First-principles data

formula	space group	system	method	remark	net p spin on the atom (in its PAW sphere) [electrons]
monoclinic HfO2	No. 14	Lu_Hf, charge +1, spin 1, about C1 symmetry, nucleus: O with 3 Hf at 2.04 to 2.17 Å, 2.72 Å from the atom with the most spin	hybrid DFT (HSE06)	a lower, rearranged state exists	0.066